First-principles data

Q: What does r²SCAN give for Cu6IrO8Cl (space group Fm-3m)?
A: The magnetic moment per atom is 0.00 μB per atom.

Q: What does r²SCAN give for Ba2InTcO6 (space group Fm-3m)?
A: The magnetic moment per atom is 0.20 μB per atom.

Q: What does r²SCAN give for Co2AlSi (space group Fm-3m)?
A: The magnetic moment per atom is 0.31 μB per atom.

Q: What does r2SCAN+rVV10 give for Ba2YMnS5 (space group Cmc21)?
A: The magnetic moment per atom is 0.00 μB per atom.

Q: What does r²SCAN give for CoNiPt2 (space group P4/mmm)?
A: The magnetic moment per atom is 0.95 μB per atom.

Task: estimate the r2SCAN+rVV10 result for Rb2CoFeSe4 (space group Fddd).
Answer: magnetic moment per atom 0.12 μB per atom

Q: What does r²SCAN give for Cu13MnGe3S16 (space group P-43n)?
A: The magnetic moment per atom is 0.00 μB per atom.

Q: What does r²SCAN give for MgZr2Zn (space group P4mm)?
A: The magnetic moment per atom is 0.06 μB per atom.